DFT results

When the GeNiPtSi (100) surface [Pmn2₁, #31] (7.0 Å slab) is calculated with PBEsol, the density of states within about 0.2 eV of the Fermi level is 0.470 states/eV per atom.

When a neutral In-on-Al antisite in AlInO₃ [R3c, #161] (40-atom supercell, referenced to the pure elements) is calculated with SevenNet-l3i5 (machine-learned potential), the formation energy is 4.29 eV.

When the FeSi-type OsSi (001) surface [P2₁3, #198] (11.9 Å slab) is calculated with PET-MAD-S 1.6 (machine-learned potential), the surface energy is 3.15 J/m².

We ran PBE on a two-dimensional structure of BrC₄I₃Y₄ (remark: doubtful) and found that its density of states within about 0.4 eV of the Fermi level is 0.243 states/eV per atom.

We ran r2SCAN on an In substitutional on Sn (site 1 of 2) in MgO₁₀Sn₄Zn [Amm2, #38] (1/12 substitution) and found that its largest spin moment on one atom is 0.142 μB.

We ran PBEsol on a B substitutional on C in natrite (CNa₂O₃) (B doping level: 25%) (remark: doubtful: the moment doesn't fit the electron count, so bands are partly filled on this k-mesh) and found that its net spin moment of the cell is 0.825 μB and its largest spin moment on one atom is 0.233 μB.

We ran PBEsol on the AlCo (112̄0) surface [P6̄m2, #187] (5.4 Å slab) and found that its work function is 4.20 eV.

We ran PBEsol+U on N substituting for O (next to 1 Hf and 1 Ti) in HfGeTi2O8 [P3] (4.17% N) and found that its calculated widest gap near the Fermi level is 2.990 eV.

When AsSiTa [P4/nmm, #129] (at a (001) biaxial strain of +1%) is calculated with PBE, the density of states within about 0.4 eV of the Fermi level is 0.244 states/eV per atom.

When Hf substituting for Zr in reidite (ZrSiO4) [I41/a] (1 in 4) is calculated with PBEsol+U, the calculated widest gap near the Fermi level is 4.289 eV and the calculated gap between filled and empty levels is 4.289 eV. Experiment gives undoped ZrSiO4 (body-centred tetragonal, I41/amd) a band gap of 6.5 eV (approximate experimental value).

When a neutral missing Cd atom (next to 3 Se and 1 Te) in ordered CdSe₀.₅Te₀.₅ [R3m, #160] (28-atom supercell, referenced to the pure elements) is calculated with r2SCAN, the formation energy is 3.23 eV.

When a Pb substitutional on In in CuInSe₂ [P4̄m2, #115] (1/8 substitution) is calculated with WC, the calculated widest gap near the Fermi level is 0.285 eV and the calculated gap between filled and empty levels is 0.000 eV. As measured, undoped CuInSe2 (chalcopyrite, I-42d) has a band gap of 1.0 eV (direct).